Relaxed structures from a DFT study of P on Cd's site in Mg3CdTe4 (P-43m)

They can include metastable forms and reference structures, such as a clean host or a free molecule. Learned potentials proposed many of the starting structures, and made any amorphous part.

A periodic cell (Cd5Mg18PTe24, charge +3), relaxed in DD-RSH-CAM:
48
Lattice="6.4584 -6.4584 6.4584 6.4584 -6.4584 -6.4584 6.4584 12.9167 0" pbc="T T T"
P 12.913 6.46 -6.438
Te 7.904 -5.02 -4.996
Te 11.465 5.021 -4.998
Te 11.252 -1.7 -4.836
Te 8.121 1.7 -4.836
Mg 9.689 0.002 -3.294
Mg 9.747 -6.581 -3.2
Mg 6.343 -3.17 -3.209
Mg 13.028 3.173 -3.211
Mg 9.625 6.585 -3.201
Te 11.218 -4.809 -1.699
Te 8.119 -1.687 -1.727
Te 11.257 1.689 -1.725
Te 8.155 4.808 -1.704
Te 4.786 -4.78 -1.621
Te 14.482 -1.61 -1.607
Te 4.891 1.61 -1.606
Te 14.585 4.783 -1.622
Te 1.445 -1.444 -1.417
Te 17.924 1.445 -1.415
Mg 16.088 -3.262 -0.132
Mg 3.282 3.259 -0.129
Cd 6.457 -6.458 -0.011
Cd 12.884 -6.352 -0.003
Mg 9.699 -3.202 -0.019
Cd 6.552 -0.061 -0.007
Cd 12.823 0.059 -0.006
Mg 9.672 3.203 -0.02
Cd 6.49 6.347 -0.006
Mg 9.654 -9.636 0.147
Mg 9.715 9.64 0.146
Te 8.091 -4.821 1.6
Te 11.257 -1.618 1.634
Te 8.114 1.62 1.634
Te 11.278 4.824 1.599
Te 11.239 -8.017 1.676
Te 4.879 -1.696 1.676
Te 14.491 1.699 1.676
Te 8.13 8.019 1.673
Mg 9.707 -6.301 3.234
Mg 6.606 -3.209 3.235
Mg 12.907 -3.202 3.199
Mg 9.684 0 3.24
Mg 6.463 3.203 3.201
Mg 12.759 3.211 3.233
Mg 9.661 6.304 3.231
Te 8.065 -1.593 4.877
Te 11.307 1.591 4.877

A periodic cell (Cd5Mg18PTe24, charge +2, net moment 1 μB), relaxed in DD-RSH-CAM:
48
Lattice="6.4584 -6.4584 6.4584 6.4584 -6.4584 -6.4584 6.4584 12.9167 0" pbc="T T T"
P 6.462 -6.462 -6.453
Te 7.964 -4.963 -4.947
Te 11.412 4.962 -4.948
Te 11.259 -1.683 -4.836
Te 8.114 1.684 -4.838
Mg 9.686 0.002 -3.279
Mg 9.72 -6.547 -3.229
Mg 6.383 -3.203 -3.232
Mg 12.999 3.201 -3.238
Mg 9.657 6.543 -3.226
Te 11.231 -4.818 -1.691
Te 8.109 -1.678 -1.707
Te 11.27 1.68 -1.711
Te 8.144 4.814 -1.69
Te 4.804 -4.8 -1.631
Te 14.511 -1.622 -1.621
Te 4.867 1.619 -1.617
Te 14.581 4.789 -1.631
Te 1.52 -1.517 -1.494
Te 17.866 1.507 -1.487
Mg 16.123 -3.237 -0.083
Mg 3.253 3.236 -0.082
Cd 12.893 -6.385 -0.009
Mg 9.691 -3.217 -0.015
Cd 6.524 -0.044 -0.009
Cd 12.851 0.039 -0.016
Mg 9.684 3.213 -0.017
Cd 6.486 6.38 -0.005
Cd 12.922 6.451 -0.007
Mg 9.674 -9.663 0.095
Mg 9.709 9.656 0.089
Te 8.095 -4.828 1.617
Te 11.262 -1.624 1.629
Te 8.112 1.625 1.63
Te 11.285 4.82 1.617
Te 11.252 -8.045 1.661
Te 4.868 -1.687 1.662
Te 14.512 1.678 1.66
Te 8.132 8.04 1.659
Mg 9.698 -6.364 3.242
Mg 6.559 -3.229 3.244
Mg 12.91 -3.21 3.206
Mg 9.689 0.002 3.237
Mg 6.462 3.209 3.205
Mg 12.825 3.222 3.244
Mg 9.684 6.358 3.241
Te 8.078 -1.609 4.858
Te 11.303 1.607 4.861

A periodic cell (Cd5Mg18PTe24, charge +1), relaxed in DD-RSH-CAM:
48
Lattice="6.4584 -6.4584 6.4584 6.4584 -6.4584 -6.4584 6.4584 12.9167 0" pbc="T T T"
Te 8.013 -4.903 -4.888
Te 11.364 4.906 -4.902
Te 11.265 -1.662 -4.825
Te 8.111 1.661 -4.82
Mg 9.694 -6.5 -3.232
Mg 6.417 -3.219 -3.236
Mg 9.692 0.001 -3.241
Mg 12.964 3.224 -3.239
Mg 9.685 6.503 -3.238
Te 11.251 -4.823 -1.66
Te 8.097 -1.662 -1.67
Te 11.284 1.667 -1.672
Te 8.128 4.821 -1.67
Te 8.107 -8.108 -1.63
Te 4.806 -4.803 -1.633
Te 14.535 -1.63 -1.625
Te 4.833 1.629 -1.625
Te 17.804 1.564 -1.559
Te 8.007 11.354 -1.552
Mg 9.686 -9.679 0.043
Cd 6.455 -6.455 -0.003
Cd 12.906 -6.419 0.006
Mg 9.688 -3.224 -0.003
Mg 16.14 -3.23 -0.037
Cd 6.485 -0.019 -0.006
Cd 12.891 0.023 0
P 19.369 0.004 -0.001
Mg 3.227 3.225 -0.031
Mg 9.685 3.223 -0.007
Cd 6.47 6.413 -0.006
Mg 9.685 9.683 0.043
Te 8.089 -4.822 1.631
Te 11.272 -1.63 1.635
Te 8.1 1.633 1.634
Te 11.279 4.825 1.628
Te 8.111 8.067 1.644
Te 11.256 -8.068 1.654
Te 4.839 -1.662 1.652
Te 14.535 1.668 1.656
Mg 9.675 -6.413 3.245
Mg 6.502 -3.23 3.243
Mg 12.912 -3.221 3.223
Mg 9.681 -0.003 3.232
Mg 6.456 3.22 3.224
Mg 12.859 3.229 3.243
Mg 9.685 6.411 3.238
Te 8.081 -1.624 4.846
Te 11.285 1.618 4.843

A periodic cell (Cd5Mg18PTe24, net moment 1 μB), relaxed in DD-RSH-CAM:
48
Lattice="6.4584 -6.4584 6.4584 6.4584 -6.4584 -6.4584 6.4584 12.9167 0" pbc="T T T"
P 13.237 6.136 -6.124
Te 8.062 -4.807 -4.793
Te 11.254 -1.643 -4.837
Te 8.105 1.669 -4.83
Te 11.305 4.828 -4.81
Mg 9.685 -6.451 -3.22
Mg 6.383 -3.183 -3.233
Mg 9.685 0.016 -3.241
Mg 12.95 3.215 -3.219
Mg 9.67 6.51 -3.242
Te 8.072 -1.621 -1.663
Te 14.564 -1.622 -1.666
Te 8.1 4.823 -1.671
Te 8.109 -8.098 -1.636
Te 11.271 -4.797 -1.639
Te 4.793 1.644 -1.642
Te 11.287 1.637 -1.642
Te 11.277 8.096 -1.633
Mg 9.745 -9.731 -0.065
Cd 6.47 -6.468 -0.002
Cd 12.912 -6.432 0.003
Mg 9.66 -3.21 -0.013
Mg 16.151 -3.213 -0.042
Cd 6.439 0.005 -0.005
Cd 12.931 -0.01 -0.008
Mg 3.185 3.243 -0.033
Mg 9.686 3.234 -0.018
Cd 6.464 6.437 -0.005
Mg 9.677 9.684 0.005
Te 11.232 -8.058 1.618
Te 8.054 -4.779 1.628
Te 4.798 -1.628 1.634
Te 11.265 -1.627 1.624
Te 8.085 1.648 1.62
Te 14.549 1.669 1.614
Te 11.254 4.84 1.622
Te 8.098 8.081 1.632
Mg 9.64 -6.413 3.206
Mg 12.894 -3.223 3.217
Mg 9.666 0.004 3.219
Mg 6.453 3.242 3.217
Mg 12.868 3.228 3.193
Mg 6.374 -3.258 3.273
Mg 9.745 6.523 3.271
Te 8.057 -1.621 4.803
Te 11.28 1.624 4.817
Te 14.536 4.803 4.806
Te 4.923 -4.918 4.915

A periodic cell (Cd5Mg18PTe24, charge -1), relaxed in DD-RSH-CAM with forces of up to 0.14 eV/Å left:
48
Lattice="6.4584 -6.4584 6.4584 6.4584 -6.4584 -6.4584 6.4584 12.9167 0" pbc="T T T"
Mg 6.65 -6.284 -6.369
Te 9.003 -2.93 -5.726
Te 8.171 1.58 -4.911
Te 11.407 4.901 -4.873
P 7.884 -4.895 -4.661
Te 11.487 -1.607 -4.601
Mg 9.574 -6.302 -3.423
Mg 6.551 -3.291 -3.325
Mg 6.519 3.103 -3.265
Mg 9.749 6.463 -3.253
Mg 9.678 -0.05 -3.219
Mg 12.927 3.235 -3.235
Te 8.136 -8.058 -1.709
Te 11.207 -4.8 -1.681
Te 4.827 1.708 -1.685
Te 8.149 4.782 -1.691
Te 4.808 -4.78 -1.637
Te 8.088 -1.663 -1.632
Te 14.643 -1.65 -1.589
Te 11.278 1.647 -1.639
Mg 9.71 -9.662 -0.051
Cd 6.476 -6.447 -0.061
Cd 6.404 0.058 -0.125
Cd 12.829 -6.443 -0.034
Mg 3.199 -3.192 -0.023
Mg 9.675 -3.213 0.012
Mg 16.265 -3.224 0.028
Cd 12.933 0.003 -0.017
Mg 9.697 3.219 0.027
Cd 6.518 6.393 -0.03
Te 11.279 -8.12 1.629
Te 8.101 -4.846 1.628
Te 11.351 -1.678 1.628
Te 4.772 -1.572 1.577
Te 8.141 1.559 1.634
Te 14.584 1.654 1.621
Te 11.313 4.825 1.627
Te 8.123 8.079 1.644
Mg 6.357 -3.264 3.115
Mg 9.739 -0.083 3.235
Mg 12.961 3.253 3.239
Mg 9.739 6.456 3.245
Mg 9.78 -6.428 3.255
Mg 6.593 3.124 3.324
Te 7.905 -1.61 4.694
Te 8.07 -8.009 4.844
Te 11.333 1.596 4.811
Te 4.887 -4.857 4.861

A periodic cell (Cd5Mg18PTe24, charge -2, net moment 1 μB), relaxed in DD-RSH-CAM:
48
Lattice="6.4584 -6.4584 6.4584 6.4584 -6.4584 -6.4584 6.4584 12.9167 0" pbc="T T T"
Mg 6.539 -6.442 -6.367
Te 8.74 -3.602 -5.403
Te 11.273 4.792 -4.878
P 7.498 -5.448 -4.316
Mg 6.611 -3.311 -3.38
Mg 9.561 -6.411 -3.331
Mg 9.739 -0.062 -3.306
Mg 6.507 3.164 -3.262
Mg 12.916 3.271 -3.216
Mg 9.787 6.492 -3.228
Te 11.247 -4.794 -1.73
Te 8.118 -1.641 -1.66
Te 14.611 -1.627 -1.663
Te 11.273 1.65 -1.654
Te 4.822 1.766 -1.667
Te 8.151 4.849 -1.694
Te 4.791 -4.71 -1.602
Te 14.585 4.781 -1.581
Cd 12.931 -6.51 -0.164
Cd 6.441 0.101 -0.156
Cd 6.481 -6.379 -0.061
Mg 9.76 -9.708 0.012
Mg 16.161 -3.28 -0.033
Mg 9.715 -3.207 -0.029
Mg 3.234 -3.116 0.027
Cd 12.95 0.017 -0.042
Mg 9.705 3.268 -0.013
Cd 6.552 6.508 -0.008
Te 11.329 -8.093 1.608
Te 14.57 -4.875 1.556
Te 8.128 -4.798 1.624
Te 11.346 -1.628 1.603
Te 4.85 -1.533 1.615
Te 14.592 1.64 1.641
Te 8.124 1.667 1.593
Te 4.934 4.9 1.576
Te 11.317 4.871 1.613
Te 8.159 8.171 1.675
Mg 9.83 -6.381 3.225
Mg 6.515 -3.125 3.207
Mg 9.712 0.014 3.183
Mg 6.46 3.289 3.158
Mg 12.986 3.307 3.214
Mg 9.763 6.512 3.251
Te 8.118 -7.979 4.82
Te 8.187 -1.62 4.757
Te 11.356 1.668 4.761
Te 4.954 -4.823 4.853

A periodic cell (Cd5Mg18PTe24, charge -3), relaxed in DD-RSH-CAM:
48
Lattice="6.4584 -6.4584 6.4584 6.4584 -6.4584 -6.4584 6.4584 12.9167 0" pbc="T T T"
Mg 6.468 -6.458 -6.445
Te 8.934 -3.948 -5.075
Te 8.096 1.572 -4.87
Te 11.21 4.716 -4.927
P 7.209 -5.683 -4.292
Mg 9.485 -6.196 -3.412
Mg 6.706 -3.408 -3.399
Mg 9.753 -0.063 -3.295
Mg 6.509 3.2 -3.257
Mg 12.952 3.361 -3.22
Mg 9.878 6.506 -3.249
Te 14.576 -1.635 -1.704
Te 11.303 1.685 -1.67
Te 4.815 1.799 -1.67
Te 8.176 4.893 -1.708
Te 8.201 -8.112 -1.563
Te 11.281 -4.815 -1.647
Te 4.811 -4.694 -1.554
Te 8.111 -1.62 -1.637
Cd 12.974 -6.558 -0.158
Cd 6.524 -6.389 -0.068
Mg 16.096 -3.325 -0.069
Cd 12.967 0.037 -0.058
Cd 6.407 0.106 -0.148
Mg 9.797 -9.704 0.034
Mg 9.731 -3.188 -0.022
Mg 9.704 3.281 -0.032
Cd 6.543 6.529 -0.01
Mg 3.243 -3.083 0.051
Te 4.892 4.926 1.511
Te 11.393 -8.13 1.648
Te 8.138 -4.779 1.635
Te 11.35 -1.583 1.604
Te 14.622 1.628 1.645
Te 8.091 1.717 1.576
Te 11.325 4.872 1.606
Te 4.812 -1.474 1.652
Te 8.145 8.199 1.669
Mg 6.352 3.292 3.132
Mg 9.866 -6.374 3.208
Mg 6.527 -3.059 3.199
Mg 9.646 0.034 3.164
Mg 12.999 3.3 3.2
Mg 9.742 6.515 3.222
Te 11.342 1.672 4.729
Te 8.131 -7.981 4.79
Te 4.931 -4.803 4.79
Te 8.243 -1.643 4.764

A periodic cell (Cd5Mg18PTe24, charge -1, net moment 2 μB), relaxed in HSE06:
48
Lattice="6.4584 -6.4584 6.4584 6.4584 -6.4584 -6.4584 6.4584 12.9167 0" pbc="T T T"
Mg 6.503 -6.443 -6.354
Te 11.297 4.805 -4.845
P 7.698 -5.278 -4.459
Mg 9.611 -6.434 -3.261
Mg 6.522 -3.351 -3.288
Mg 9.731 0.019 -3.267
Mg 12.948 3.246 -3.224
Mg 9.726 6.461 -3.241
Te 11.26 -4.779 -1.706
Te 8.109 -1.65 -1.705
Te 4.837 1.676 -1.674
Te 8.112 4.859 -1.66
Te 8.131 -8.125 -1.589
Te 4.811 -4.808 -1.613
Te 14.608 -1.613 -1.647
Te 11.302 1.669 -1.63
Cd 12.93 -6.44 -0.112
Cd 6.464 0.033 -0.103
Mg 9.77 -9.697 0.016
Cd 6.5 -6.425 -0.012
Mg 16.151 -3.256 -0.009
Mg 3.248 -3.157 -0.015
Mg 9.7 -3.193 -0.038
Cd 12.96 0.022 -0.03
Mg 9.711 3.283 -0.012
Cd 6.513 6.51 0.004
Te 2.57 2.681 0.619
Te 11.367 -8.1 1.616
Te 8.129 -4.796 1.624
Te 14.54 -4.823 1.602
Te 4.835 -1.566 1.607
Te 11.309 -1.595 1.597
Te 8.095 1.684 1.568
Te 14.585 1.655 1.642
Te 4.9 4.924 1.625
Te 11.315 4.865 1.635
Te 8.166 8.148 1.652
Mg 9.77 -6.438 3.207
Mg 12.917 -3.213 3.214
Mg 6.497 -3.148 3.209
Mg 9.706 0.073 3.169
Mg 6.469 3.298 3.179
Mg 12.969 3.289 3.236
Mg 9.761 6.517 3.261
Te 8.118 -1.533 4.717
Te 8.097 -7.994 4.846
Te 11.333 1.671 4.795
Te 4.953 -4.824 4.869

A periodic cell (Cd5Mg18PTe24, charge -1, net moment 2 μB), relaxed in DD-RSH-CAM:
48
Lattice="6.4584 -6.4584 6.4584 6.4584 -6.4584 -6.4584 6.4584 12.9167 0" pbc="T T T"
Mg 6.507 -6.44 -6.352
Te 11.357 -1.538 -4.818
Te 11.303 4.809 -4.845
P 7.702 -5.271 -4.462
Mg 9.611 -6.434 -3.262
Mg 6.516 -3.352 -3.285
Mg 9.729 0.02 -3.264
Mg 12.949 3.246 -3.227
Mg 9.725 6.461 -3.245
Te 11.255 -4.777 -1.709
Te 8.111 -1.656 -1.709
Te 4.837 1.673 -1.683
Te 8.115 4.855 -1.667
Te 8.136 -8.129 -1.595
Te 14.614 -1.616 -1.648
Te 11.297 1.676 -1.635
Te 11.262 8.11 -1.615
Cd 12.932 -6.44 -0.107
Cd 6.465 0.031 -0.099
Mg 9.771 -9.698 0.015
Cd 6.5 -6.427 -0.012
Mg 16.158 -3.251 -0.009
Mg 3.244 -3.158 -0.015
Mg 9.701 -3.194 -0.039
Cd 12.959 0.025 -0.03
Mg 9.711 3.286 -0.015
Cd 6.509 6.505 0.005
Te 2.567 2.678 0.613
Te 11.362 -8.106 1.621
Te 8.133 -4.793 1.626
Te 14.549 -4.816 1.605
Te 4.828 -1.573 1.61
Te 11.304 -1.598 1.599
Te 8.101 1.691 1.571
Te 14.588 1.662 1.646
Te 11.311 4.861 1.638
Te 8.169 8.148 1.656
Mg 9.767 -6.439 3.207
Mg 6.496 -3.151 3.209
Mg 12.915 -3.214 3.211
Mg 9.705 0.074 3.167
Mg 6.472 3.296 3.184
Mg 12.967 3.29 3.239
Mg 9.763 6.516 3.262
Te 8.116 -1.532 4.706
Te 8.096 -7.994 4.847
Te 11.329 1.673 4.791
Te 4.954 -4.825 4.871

A periodic cell (Cd5Mg18PTe24, net moment 1 μB), relaxed in r2SCAN+rVV10:
48
Lattice="6.4584 -6.4584 6.4584 6.4584 -6.4584 -6.4584 6.4584 12.9167 0" pbc="T T T"
Te 8.124 -4.794 -4.832
Te 11.285 -1.64 -4.836
Te 8.105 1.624 -4.838
Te 11.256 4.785 -4.815
Mg 9.708 -6.506 -3.261
Mg 12.968 3.208 -3.259
Mg 6.457 -3.223 -3.233
Mg 9.697 -0.007 -3.239
Mg 6.475 3.225 -3.236
Mg 9.689 6.466 -3.235
Te 11.273 -4.844 -1.659
Te 4.838 1.605 -1.671
Te 11.295 1.649 -1.668
Te 11.276 -11.257 -1.643
Te 8.089 -8.089 -1.649
Te 4.836 -4.83 -1.648
Te 8.109 -1.648 -1.643
Te 14.542 -1.627 -1.64
Te 8.112 4.819 -1.64
Te 7.992 11.379 -1.529
Mg 16.139 -3.258 -0.05
Mg 3.2 -3.191 -0.08
Mg 3.269 3.231 -0.066
Cd 12.9 -6.459 0.006
Mg 9.691 -3.253 -0.008
Cd 6.477 -0.008 -0.006
Cd 12.901 0.012 0
Mg 9.711 3.235 -0.006
Mg 16.127 3.244 0.014
Cd 6.479 6.459 0
Cd 12.914 6.455 -0.011
P 12.577 -12.575 0.331
Te 11.272 -8.096 1.636
Te 8.113 -4.862 1.623
Te 4.845 -1.676 1.609
Te 11.281 -1.651 1.627
Te 8.105 1.639 1.628
Te 14.552 1.64 1.637
Te 11.318 4.812 1.629
Te 8.144 8.084 1.616
Mg 6.508 -3.242 3.195
Mg 9.696 -0.002 3.223
Mg 6.457 3.221 3.222
Mg 9.706 6.416 3.212
Mg 9.635 -6.529 3.276
Mg 12.981 3.278 3.277
Te 8.086 -1.627 4.819
Te 11.307 1.625 4.808
